CuAl2-type Ta2Ni (001) (No. 140), nonmagnetic calculation
functional: r²SCAN
electron work function: 4.33 eV

Hf2GeN4 (100) (No. 227)
functional: r²SCAN
electron work function: 4.87 eV

Zr8Tc (10-10) (No. 155)
functional: r²SCAN
electron work function: 4.08 eV

AgIr3O8 (Immm), (310) surface
functional: r²SCAN
electron work function: 6.16 eV

Fe3Ni (13-41) (No. 166)
functional: r²SCAN
electron work function: 4.35 eV

GeAs (100) (No. 55)
functional: r²SCAN
electron work function: 4.92 eV

ErZrRu2 (211) (No. 225)
functional: r²SCAN+U
electron work function: 3.41 eV

Hf6Sn2O (Fm-3m), (110) surface
functional: r²SCAN
electron work function: 3.58 eV

SrPtAg4 (11-20) (No. 187)
functional: GGA-PBEsol
electron work function: 3.82 eV

Sc2B2Se (0001) (No. 187)
functional: r²SCAN
electron work function: 5.34 eV

Li2Hg (10-10) (No. 180)
functional: r²SCAN
electron work function: 3.17 eV

Ti2MoSi (120) (No. 40)
functional: r²SCAN
electron work function: 3.74 eV